Formula, Symmetry, Theory, Theoretical density [g/cm^3], Decomposition energy ΔEd (compound minus competing phases) [meV/atom]
CoMn3O4, I-42m, r2SCAN+U, 4.64, 26